HSE06-D3(BJ)//r2SCAN+rVV10 gives a neutral S atom on As's site in clean (111)B surface of GaAs with 2×2 reconstruction (1.66 nm² surface cell) (remark: r2SCAN+rVV10 missed its lab check; includes a rearrangement of the surface; its electronic state is in doubt) a segregation energy from the fifth atomic layer to the third atomic layer (negative if favourable) of -0.26 eV. DFT (PBEsol) predicts that polar orthorhombic (Pca21) Hf0.5Zr0.5O2 with Sr on 6.25% of the cation sites and compensating vacancies on 3.12% of the O sites ((111) film at -2% biaxial strain, one quasi-random Hf15Zr15Sr2O62 cell, lowest unconstrained path found for polarization reversal in 32 formula units) (remark: not checked against measurements; the path passes a structure below both polar states) has a switching barrier of 21.1 meV per formula unit.